Compound & Symmetry & System & Theory & Remark & Result \\
\hline
GaTi2 & Cmcm, no. 63 & (0 0 1) surface plane, 9.1-Å-thick slab & HSE06 & - & density of states within about 0.2 eV of the Fermi energy 0.955 states/eV per atom \\
Ta2Rh2In & I4/mmm & - & r²SCAN & - & density of states within about 0.2 eV of the Fermi energy 0.675 states/eV per atom \\
Al2AgMn & P4/mmm, no. 123 & (1 1 0) surface plane, 7.9-Å-thick slab & r²SCAN & - & density of states within about 0.2 eV of the Fermi energy 0.363 states/eV per atom; highest spin magnetic moment among all atomic sites 3.781 μB \\
SnCdEu & P6_3mc, no. 186 & - & v2-sregTM & doubtful & density of states within about 0.2 eV of the Fermi energy 1.754 states/eV per atom \\